First-principles data

Formula, Symmetry, System, Method, Remark, Calculated VBM–CBM gap [eV], expt.
BaIrAgIn2, I4mm, -, PBEsol, -, 0.00, -
W3MoSSe7, P3m1, -, GFN1-xTB (tight binding), -, 1.27, -
HfSiO4, C2, on the lattice of TiSiO4, HSE03, -, 6.10, unstrained HfSiO4 (amorphous): band gap 6.0 eV
Cd3Be3SSe5, P3m1, biaxially strained by -3% in the (0001) plane, PBE, -, 0.61, -
Ta3CN2, C2/m, +1% [100] uniaxial strain, optB88-vdW, -, 0.00, -
ScTaSb2Cl2, P2/m, -, LDA, -, 0.00, -
CdSnSi2O7, C2, -, GW (G0W0@PBEsol), -, 4.67, -
LiAgAu2Cl8, P-1, -, HSE06@PBE, -, 2.10, -
BiNb2SbS4, P-3m1, with the lattice vectors of BiNb2AsS4, WC, -, 0.00, -
MnSn, P4/mmm, -, r²SCAN, -, 0.00, -
PrCuAl3, I4mm, strained +2.25% in shear between [110] and [001], PBEsol, -, 0.00, -
Ru4Cu3Al3, C2/m, "(001)-plane biaxial strain: +3%, cell clamped out of plane", r²SCAN, -, 0.00, -
CdZnO2, P-4m2, -0.75% [100] uniaxial strain, TPSS, -, 0.00, -
SnGe3Se2Te2, Pm, "(001)-plane biaxial strain: -1.5%, cell clamped out of plane", HSE06@PBE, -, 0.37, -
SnSi4, R-3m, -, PW91, doubtful: so small a gap may close between the k-points, 0.07, -
GeC4Si3, P3m1, at 20 GPa, HSE06@PBE, -, 2.01, -